Simulation summary

HSE06 run on bixbyite In2O3, (Mo_In + F_i) complex, charge +1, spin 1/2, on the In site with 6 O at a mean 2.19 Å, about C1 symmetry, nucleus: Mo with 6 O at 1.85 to 2.18 Å and 1 F at 2.07 Å, part of the defect and with the most spin (remark: transition-metal guests' couplings missed their lab check; the orbital term is left out, and may be large) finished: isotropic ⁹⁵Mo hyperfine coupling a = 98.9 MHz, axial ⁹⁵Mo hyperfine coupling b (A∥ = a + 2b) = 34.9 MHz